Simulation summary

[PBEsol, with the gap widened to HSE06's] strontium bismuth oxide SrBi2O6 [P-31m, no. 162]: electronic permittivity with the gap widened to HSE06's = 3.8, static permittivity with the gap widened to HSE06's = 11.1
[PBEsol, with the gap widened to HSE06's] Cu2GaBSe4 [I-4, no. 82]: electronic permittivity with the gap widened to HSE06's = 8.2, static permittivity with the gap widened to HSE06's = 10.1